Simulation summary

| Crystal | Symmetry | Theory | Result |
|---|---|---|---|
| ordered Sn0.4Si0.4Ge0.2 | R3m, rhombohedral | PET-OMat-S (machine-learned potential) | formation energy 0.13 eV per atom |
| SrAgZnSi2 | I-4m2, tetragonal | HSE06 | density of states within about 0.2 eV of the Fermi level 0.177 states/eV per atom; shear modulus (Hill average) 52.53 GPa; Young's modulus (Hill average) 126.4 GPa; elastic constant C11 134.8 GPa; elastic constant C12 30.29 GPa; elastic constant C13 41.49 GPa |